DFT results

- AlNaS4Zn2 [I-42m, #121]: r2SCAN electronic permittivity by r2SCAN 4.60
- AlIn2N3 [Cmc21, #36]: r2SCAN electronic permittivity by r2SCAN 6.09
- AlSb3Sr3 [Cmce, #64]: r2SCAN electronic permittivity by r2SCAN 9.01
- H6Mg2Os [Fm-3m, #225]: r2SCAN electronic permittivity by r2SCAN 4.68
- ZnGaAsS [R3m]: r2SCAN electronic permittivity by r2SCAN 7.91
- trigonal elemental selenium [P3121, #152]: r2SCAN electronic permittivity by r2SCAN 10.53; vs experiment: electronic permittivity 13.3 (along c, 298 K, crystalline)
- Al10MgO16 [Cm, #8]: r2SCAN electronic permittivity by r2SCAN 2.97
- sodium tellurate(IV) (Na2TeO3) [P21/c, #14]: r2SCAN electronic permittivity by r2SCAN 3.31
- GeO8Ti3 [Cmmm, #65]: r2SCAN electronic permittivity by r2SCAN 6.24
- LuGaO3 [P63cm]: r2SCAN electronic permittivity by r2SCAN 3.96
- scheelite-type hafnium germanate: r2SCAN electronic permittivity by r2SCAN 4.33
- BaMgTe2 [Pnma, #62]: r2SCAN electronic permittivity by r2SCAN 6.18
- In3S6Y [P21/m, #11]: r2SCAN electronic permittivity by r2SCAN 7.60
- CsGaS2-mC16: r2SCAN electronic permittivity by r2SCAN 3.53
- CuGeNO [Pmc21, #26]: r2SCAN electronic permittivity by r2SCAN 5.20
- GaS6Y3 [Cmc21, #36]: r2SCAN electronic permittivity by r2SCAN 5.94
- Ho2MgO6Ti [P21/c, #14]: r2SCAN electronic permittivity by r2SCAN 4.46
- Cu2MgSe4Si [Pmn21, #31]: r2SCAN electronic permittivity by r2SCAN 7.04
- CGa3N3Si [Pm, #6]: r2SCAN electronic permittivity by r2SCAN 5.60
- O15Ra5Ta4 [P-3m1, #164]: r2SCAN electronic permittivity by r2SCAN 4.38
- AsN3Zn2 [Cmc21, #36]: r2SCAN electronic permittivity by r2SCAN 5.76
- In3S6Sc [R3, #146]: r2SCAN electronic permittivity by r2SCAN 7.72
- Al2BiLaO6 [Imm2, #44]: r2SCAN electronic permittivity by r2SCAN 4.96
- CaFe2O4-type strontium indium oxide: r2SCAN electronic permittivity by r2SCAN 4.17
- Al4O7Sn [Pmn21, #31]: r2SCAN electronic permittivity by r2SCAN 3.04
- Bi2Sr2Te5 [P-3m1, #164]: r2SCAN electronic permittivity by r2SCAN 11.02
- AgCdGaTe3 [Cc, #9]: r2SCAN electronic permittivity by r2SCAN 9.24
- BaO3Zn2 [Pna21, #33]: r2SCAN electronic permittivity by r2SCAN 4.00
- bixbyite-type N2OZr2 [Ibca, #73]: r2SCAN electronic permittivity by r2SCAN 7.26
- LaMgO6SrTa [Pc, #7]: r2SCAN electronic permittivity by r2SCAN 4.18
- tetragonal Ge3Ru2: r2SCAN electronic permittivity by r2SCAN 23.10
- InScTe3 [Cmc21, #36]: r2SCAN electronic permittivity by r2SCAN 9.65